Computed values

melt-quenched amorphous HfO2–BaO (89 mol% HfO2, 11 mol% BaO) was studied in r2SCAN (remark: a learned potential made the glass), where its static dielectric constant equals 17.5.
Within r2SCAN, amorphous Hf40Al36Ti24 oxide (remark: a learned potential made the glass) is found to have a static dielectric constant of 17.0.
amorphous Al76Lu16Zr8 oxide was studied in r2SCAN (remark: a learned potential made the glass), where its static dielectric constant equals 10.2.
Within r2SCAN, melt-quenched amorphous (Ta2O5)0.63(La2O3)0.37 (remark: a learned potential made the glass) is found to have a static dielectric constant of 22.3.
Within r2SCAN, melt-quenched amorphous (Ta2O5)0.183(HfO2)0.331(TiO2)0.249(GeO2)0.237 (remark: a learned potential made the glass) is found to have a static dielectric constant of 16.3.
melt-quenched amorphous In2O3–SnO2 (49.3 mol% In2O3, 50.7 mol% SnO2) was studied in r2SCAN (remark: a learned potential made the glass), where its static dielectric constant equals 15.6.
Within r2SCAN, melt-quenched amorphous Hf0.86Si0.08Al0.06O1.38N0.39 (remark: a learned potential made the glass) is found to have a static dielectric constant of 20.0.
Within r2SCAN, melt-quenched amorphous In2O3–SnO2–Ga2O3 (29.2 mol% In2O3, 54 mol% SnO2, 16.8 mol% Ga2O3) (remark: a learned potential made the glass) is found to have a static dielectric constant of 14.7.
Within r2SCAN, melt-quenched amorphous B0.56Al0.44O0.95N0.37 (remark: a learned potential made the glass) is found to have a static dielectric constant of 6.63.
melt-quenched amorphous (In2O3)0.587(SiO2)0.238(SnO2)0.175 was studied in r2SCAN (remark: a learned potential made the glass), where its static dielectric constant equals 14.6.
Within r2SCAN, amorphous Sn79Al16W5 oxide (remark: a learned potential made the glass) is found to have a static dielectric constant of 14.6.
melt-quenched amorphous ZnO–In2O3 (75.8 mol% ZnO, 24.2 mol% In2O3) was studied in r2SCAN (remark: a learned potential made the glass), where its static dielectric constant equals 14.5.
Within r2SCAN, melt-quenched amorphous (HfO2)0.528(Al2O3)0.227(ZrO2)0.245 (remark: a learned potential made the glass) is found to have a static dielectric constant of 17.0.
melt-quenched amorphous H50Si34N9B7 (mass density 1.886 g cm⁻³) was studied in r2SCAN (remark: a learned potential made the glass), where its static dielectric constant equals 7.84.
amorphous Ta40Zr39La21 oxide was studied in r2SCAN (remark: a learned potential made the glass), where its static dielectric constant equals 22.5.
melt-quenched amorphous Si0.71Y0.29O1.24N0.41 was studied in r2SCAN (remark: a learned potential made the glass), where its static dielectric constant equals 8.89.